SevenNet-l3i5 (machine-learned potential) predicts that LiBiHfZrO6 [I-4] has a heat of formation of -2.54 eV atom⁻¹.